First-principles data

According to HSE06 hybrid DFT, RbScGeCl6 (space group P312) (-1.5% biaxial strain parallel to (10-10)) (remark: without LO-TO splitting) has a highest Γ-point phonon frequency of 305 1/cm.
At the MACE-MPA-0 (machine-learned potential) level, MnCo2Ge (space group Fm-3m) (remark: without LO-TO splitting) shows a highest Γ-point phonon frequency of 233 1/cm.
According to PET-OMat-S (machine-learned potential), LiInTe2 (space group P-3m1) (uniaxial strain ε = +0.75% along [11-20]) (remark: without LO-TO splitting) has a highest Γ-point phonon frequency of 217 1/cm.
According to r2SCAN meta-GGA, Mn2Ge (space group P63/mmc) (remark: without LO-TO splitting) has a highest Γ-point phonon frequency of 278 1/cm.
At the r2SCAN meta-GGA level, RbAuICl (space group Cm) (on the lattice of KAuICl) (remark: without LO-TO splitting) shows a highest Γ-point phonon frequency of 319 1/cm.
According to DFT (PBEsol), YAuSSe (space group Cmm2) (remark: without LO-TO splitting) has a highest Γ-point phonon frequency of 297 1/cm.
According to PET-OMAD-S (machine-learned potential), BaPdZn2 (space group R-3m) (+1.2% biaxial strain parallel to (0001)) (remark: without LO-TO splitting) has a highest Γ-point phonon frequency of 172 1/cm.
At the r²SCAN+D3(BJ) level, AlSe (space group C2/m) (remark: without LO-TO splitting) shows a highest Γ-point phonon frequency of 472 1/cm.
According to DFT (PBEsol), Na2Ga2OSe3 (space group C2) (uniaxial [010] strain of +1%, laterally clamped) (remark: without LO-TO splitting) has a highest Γ-point phonon frequency of 602 1/cm.
According to optB86b-vdW, HfPtGa (space group P63/mmc) (remark: without LO-TO splitting) has a highest Γ-point phonon frequency of 222 1/cm.
According to PBE0, CdZnSi2As4 (space group I-4) (+1% biaxial strain parallel to (100)) (remark: without LO-TO splitting) has a highest Γ-point phonon frequency of 398 1/cm.
At the r2SCAN meta-GGA level, Sr2SnPbSi (space group Pm) (remark: without LO-TO splitting) shows a highest Γ-point phonon frequency of 284 1/cm.